First-principles data

## Ba2IrGaN [P4/mmm]
r2SCAN+rVV10 results
absorption of a small sphere in water (400 to 700 nm): 28 μm²/μm³
absorption of a small sphere in water (700 to 1350 nm): 7.0 μm²/μm³

## SrNiAl4 [Pmma]
r²SCAN results
absorption of a small sphere in water (400 to 700 nm): 11 μm²/μm³
absorption of a small sphere in water (700 to 1350 nm): 3.4 μm²/μm³

## orthorhombic AuBa$_{3}$In [Fmmm, no. 69]
r²SCAN results
absorption of a small sphere in water (400 to 700 nm): 34 μm²/μm³
absorption of a small sphere in water (700 to 1350 nm): 7.7 μm²/μm³

## monoclinic In$_{9}$Ni$_{2}$ [P2/m, no. 10]
r²SCAN results
absorption of a small sphere in water (400 to 700 nm): 9.5 μm²/μm³
absorption of a small sphere in water (700 to 1350 nm): 2.4 μm²/μm³